Calculated properties

Within HSE06 on r²SCAN+rVV10 geometries, antipolar orthorhombic (Pbca) HfO2 with Sr on 3.12% of the cation sites and W on 3.12% of the cation sites (stress-free, one quasi-random Hf30SrWO64 cell) (remark: not checked against measurements) is found to have a calculated E_gap (counting any defect levels) of 3.77 eV. layered hexagonal AlN (flatness imposed) with an As content of 8.33% on the anion sublattice (Al48N44As4 supercell, cell shape and volume relaxed to zero stress) was studied in HSE06 on r²SCAN+rVV10 geometries (remark: this method missed its lab check), where its calculated E_gap (counting any defect levels) equals 2.77 eV. polar orthorhombic (Pca21) HfO2 with Si on 3.12% of the cation sites and Ce on 3.12% of the cation sites (stress-free, one quasi-random Hf30SiCeO64 cell, uniform polarization reversal through the tetragonal structure) was studied in HSE06 on r²SCAN+rVV10 geometries (remark: the tetragonal structure is distorted), where its calculated E_gap (at the transition state) equals 4.03 eV. antipolar o-HfO2 (Pbca) with 12.5% of cation sites occupied by Y and 6.25% by Mo (unstressed, disorder represented by a single Hf26Y4Mo2O64 quasirandom cell) was studied in LDA (remark: not checked against measurements), where its calculated E_gap (counting any defect levels) equals 1.75 eV. Within HSE06 on r²SCAN+rVV10 geometries, non-polar orthorhombic (Pbcn) Hf0.5Zr0.5O2 with Sn on 6.25% of the cation sites (clamped to the polar phase's (001) plane at -2% biaxial strain, in its own lowest orientation, one quasi-random Hf15Zr15Sn2O64 cell) (remark: not checked against measurements) is found to have a calculated E_gap (counting any defect levels) of 5.97 eV. Within PBEsol, a perovskite superlattice with SrTiO3 and SrZrO3 layered parallel to the (110) plane (m = 1 and n = 3 cation layers, stress σ = 0, P21) (remark: not checked against measurements) is found to have a calculated E_gap of 3.15 eV. ZrO2 in the antipolar Pbca phase with Sr substituting on 3.12% of cation sites and O-site vacancies on 1.56% (compensating) plus 3.12% (uncompensated) of O sites (unstressed, disorder represented by a single Zr31SrO61 quasirandom cell) was studied in HSE06 on r²SCAN+rVV10 geometries (remark: not checked against measurements), where its calculated E_gap (counting any defect levels) equals 1.87 eV. Ruddlesden-Popper Sr5Ti4O13 ((001) film clamped to the lattice of LaNiO3, space group Ccce) was studied in HSE06 on r²SCAN+rVV10 geometries (remark: not checked against measurements), where its calculated E_gap equals 3.60 eV. Pca2₁ HfO2 with 6.25% Lu on cation sites, compensated by vacancies on 1.56% of O sites ((111) film under +2% biaxial strain, one quasirandom Hf30Lu2O63 supercell, lowest of the unconstrained polarization-reversal paths found, 32 f.u. reversed) was studied in HSE06 on r²SCAN+rVV10 geometries, where its calculated E_gap (at the transition state) equals 5.43 eV. Within PBEsol, SrZrO3 perovskite (1 Al replacing Zr, 1 H interstitial, 8-f.u. cell) (space group P1, fully optimized lattice, most stable atomic arrangement found) (remark: not checked against measurements) is found to have a calculated E_gap of 3.66 eV. antipolar orthorhombic (Pbca) HfO2 with La on 6.25% of the cation sites and compensating vacancies on 1.56% of the O sites, with the dopants filling adjacent cation planes in turn, normal to the polar phase's b axis (stress-free, Hf30La2O63 cell) was studied in HSE06 on r²SCAN+rVV10 geometries (remark: not checked against measurements), where its calculated E_gap (counting any defect levels) equals 5.74 eV. Within HSE06, tetragonal HfO2:Al,V (P42/nmc, 9.38% Al and 9.38% V relative to all cations) (unstressed, disorder represented by a single Hf26Al3V3O64 quasirandom cell) (remark: not checked against measurements; the tetragonal cell is distorted, and is tetragonal only on average) is found to have a calculated E_gap (counting any defect levels) of 3.71 eV.